Calculated properties

TASK run on HgAs2 [Pna2_1, no. 33] finished: calculated energy band gap = 0.87 eV
HSE run on Cr3C2 [Cmcm], +1.2% uniaxial strain along [010] finished: calculated energy band gap = 0.00 eV; vs observed: unstrained Cr3C2 (Pnma): band gap 0 eV (metallic, no gap)
GGA-PBEsol run on ZrTiZnGa [I-4m2, no. 119], -3.6% equibiaxial strain in (001), other strain components zero finished: calculated energy band gap = 0.00 eV
WC run on VSi2 [I4/mmm] finished: calculated energy band gap = 0.00 eV; vs observed: VSi2 (P6222): band gap 0 eV (a metal, no gap)
GW (G₀W₀@PBEsol) run on Ag6Si2O7 [P2/c, no. 13], [010] axis strained uniaxially by +3% finished: calculated energy band gap = 1.10 eV
HSE run on Ba8Cd3Cu3Zn2 [P1, no. 1] finished: calculated energy band gap = 0.00 eV
GW (G₀W₀@PBEsol) run on He [Im-3m, no. 229] finished: calculated energy band gap = 27.00 eV
HISS run on C6H6N4O2 [P-1, no. 2], +3% equibiaxial strain in (001), other strain components zero finished: calculated energy band gap = 4.74 eV
GGA-PBEsol run on Ga2AlBP3Sb [P3m1, no. 156] finished: calculated energy band gap = 0.00 eV
r²SCAN run on Rh5Pt [P4/mmm, no. 123] finished: calculated energy band gap = 0.00 eV
DFT-LDA run on LuPO4 [I4_1/amd, no. 141], fixed LuSbO4 cell finished: calculated energy band gap = 3.94 eV
HSE run on orthorhombic ZnSiN2 [Pna2_1, no. 33], +3% [001]/[100] shear strain finished: calculated energy band gap = 4.80 eV
r²SCAN run on ordered Hf3Al0.5Ga0.5N [Amm2, no. 38], [001] axis strained uniaxially by -0.8% finished: calculated energy band gap = 0.00 eV
TASK run on Ga5Al3As8 [Cm], at 4 GPa finished: calculated energy band gap = 2.06 eV
r²SCAN run on MgSiB4 [Immm, no. 71] finished: calculated energy band gap = 0.00 eV
PBEsol+DMFT run on ScIrRuB2 [I-4m2, no. 119] finished: calculated energy band gap = 0.00 eV
WC run on Pt2In3 [P-3m1, no. 164], [0001] axis strained uniaxially by -1.5% finished: calculated energy band gap = 0.00 eV
GGA-PBEsol run on NiAl2 [C2/m, no. 12], +1.5% (100) biaxial strain finished: calculated energy band gap = 0.00 eV
r²SCANh run on Cs2LiNF6 [Fm-3m, no. 225], P = 6 GPa finished: calculated energy band gap = 3.91 eV
DFT-LDA run on C4H5F2NO2 [P2_1/c, no. 14], P = 3 GPa finished: calculated energy band gap = 5.45 eV
DD-r²SCANH run on SrMgLa2O5 [Immm, no. 71] finished: calculated energy band gap = 5.03 eV
HSE run on BaLa2Nb2O9 [I4/mmm, no. 139], [100] axis strained uniaxially by -1% finished: calculated energy band gap = 2.90 eV
HSE run on Al5GaN5As [P1, no. 1], +2.4% equibiaxial strain in (001), other strain components zero finished: calculated energy band gap = 1.63 eV
HSE run on SiC [P-4m2, no. 115], -0.5% (001) biaxial strain finished: calculated energy band gap = 0.00 eV; vs observed: unstrained SiC (6H, P63mc): band gap 3.02 eV